First-principles data

Y5Zr (Cm, No. 8) by r²SCAN → partial DOS of Y 4d states at EF per eV and Y atom 0.73, partial DOS of Zr 4d states at EF per eV and Zr atom 1.05
Sc2NiSi (Amm2, No. 38) by r²SCAN → partial DOS of Sc 3d states at EF per eV and Sc atom 0.55, partial DOS of Ni 3d states at EF per eV and Ni atom 0.29, partial DOS of Si 3p states at EF per eV and Si atom 0.36
HfAuIn (I4/mmm, No. 139) by r²SCAN → partial DOS of Hf 5d states at EF per eV and Hf atom 0.31, partial DOS of Au 5d states at EF per eV and Au atom 0.039, partial DOS of In 5s states at EF per eV and In atom 0.044, partial DOS of In 5p states at EF per eV and In atom 0.24
ordered CaIn0.5Ga0.5 (P4/mmm, No. 123) by r²SCAN → partial DOS of Ca 3d states at EF per eV and Ca atom 0.29, partial DOS of In 5s states at EF per eV and In atom 0.049, partial DOS of In 5p states at EF per eV and In atom 0.42, partial DOS of Ga 4s states at EF per eV and Ga atom 0.038, partial DOS of Ga 4p states at EF per eV and Ga atom 0.49
Pd6Au5Ga (Immm, No. 71) by r²SCAN → partial DOS of Pd 4d states at EF per eV and Pd atom 0.22, partial DOS of Au 5d states at EF per eV and Au atom 0.099, partial DOS of Ga 4s states at EF per eV and Ga atom 0.075, partial DOS of Ga 4p states at EF per eV and Ga atom 0.25
BaMgIn (Imm2) by r²SCAN → partial DOS of Ba 5d states at EF per eV and Ba atom 0.70, partial DOS of In 5s states at EF per eV and In atom 0.018, partial DOS of In 5p states at EF per eV and In atom 0.60
In3Ga8Sn (R3m) by r²SCAN → partial DOS of In 5s states at EF per eV and In atom 0.17, partial DOS of In 5p states at EF per eV and In atom 0.26, partial DOS of Ga 4s states at EF per eV and Ga atom 0.12, partial DOS of Ga 4p states at EF per eV and Ga atom 0.32, partial DOS of Sn 5s states at EF per eV and Sn atom 0.097, partial DOS of Sn 5p states at EF per eV and Sn atom 0.44
ZrIr5P (P4/mmm, No. 123) by r²SCAN → partial DOS of Zr 4d states at EF per eV and Zr atom 0.14, partial DOS of Ir 5d states at EF per eV and Ir atom 0.47, partial DOS of P 3p states at EF per eV and P atom 0.094
HfNi2ZnAl4 (I4/mmm, No. 139) by r²SCAN → partial DOS of Hf 5d states at EF per eV and Hf atom 0.92, partial DOS of Ni 3d states at EF per eV and Ni atom 0.48, partial DOS of Zn 3d states at EF per eV and Zn atom 0.018, partial DOS of Al 3p states at EF per eV and Al atom 0.20
ZrGe (Fm-3m) by r²SCAN → partial DOS of Zr 4d states at EF per eV and Zr atom 0.22, partial DOS of Ge 4s states at EF per eV and Ge atom 0.001, partial DOS of Ge 4p states at EF per eV and Ge atom 0.17
Ba2ScPd3As4 (P-4m2) by r²SCAN → partial DOS of Ba 5d states at EF per eV and Ba atom 0.16, partial DOS of Sc 3d states at EF per eV and Sc atom 0.43, partial DOS of Pd 4d states at EF per eV and Pd atom 0.33, partial DOS of As 4s states at EF per eV and As atom 0.018, partial DOS of As 4p states at EF per eV and As atom 0.34
Sc3TiCo2 (Cmcm, No. 63) by r²SCAN → partial DOS of Sc 3d states at EF per eV and Sc atom 0.60, partial DOS of Ti 3d states at EF per eV and Ti atom 0.74, partial DOS of Co 3d states at EF per eV and Co atom 0.32
TiNiAu (I4mm) by r²SCAN → partial DOS of Ti 3d states at EF per eV and Ti atom 0.61, partial DOS of Ni 3d states at EF per eV and Ni atom 0.25, partial DOS of Au 5d states at EF per eV and Au atom 0.042
AgTa4Te8 (R-3m) by r2SCAN+rVV10 → partial DOS of Ag 4d states at EF per eV and Ag atom 0.027, partial DOS of Ta 5d states at EF per eV and Ta atom 1.31, partial DOS of Te 5s states at EF per eV and Te atom 0.008, partial DOS of Te 5p states at EF per eV and Te atom 0.21
Ac3NiGa2O9 (P-3m1, No. 164) by r2SCAN+U → partial DOS of Ni 3d states at EF per eV and Ni atom 0.31, partial DOS of Ga 4s states at EF per eV and Ga atom 0.003, partial DOS of Ga 4p states at EF per eV and Ga atom 0.010, partial DOS of Ac 6d states at EF per eV and Ac atom 0.001, partial DOS of Ac 5f states at EF per eV and Ac atom 0.002, partial DOS of O 2p states at EF per eV and O atom 0.087
CoPd3 (I4/mmm) by r²SCAN → partial DOS of Co 3d states at EF per eV and Co atom 0.94, partial DOS of Pd 4d states at EF per eV and Pd atom 0.80